DFT results

compound; space group; case; theory; electronic density of states near the Fermi level (within about 0.2 eV) [states/eV per atom]; spin polarization near EF [%]; maximum site-projected spin moment [μ_B]; strain-induced change in total energy [meV atom⁻¹]; mean in-plane stress (negative in compression) [GPa]
HgNi4Fe3; #47; +0.8% (001) biaxial strain; DFT-PBE; 0.809; -56.49; 2.807; 0.699; 1.294